First-principles data

NbB2 [I41/amd] / r2SCAN / density 6.88 g/cm³ / energy above competing phases 19 meV/atom / cohesive energy 7.01 eV/atom / states at Fermi level 0.33 per eV per atom [observed: NbB2 (hexagonal, P6/mmm): density 6.98 g/cm³, cohesive energy 7.05 eV per atom (atomization energy from thermochemical data at 298 K)]